Simulation summary

formula  symmetry  theory  result
orthorhombic ordered Mg₀.₅Hg₀.₅S  Pmmn, orthorhombic  MS-B86bl  computed band gap 0.0 eV
HfZrAg10  I4/mmm  PBEsol  bulk modulus 116 GPa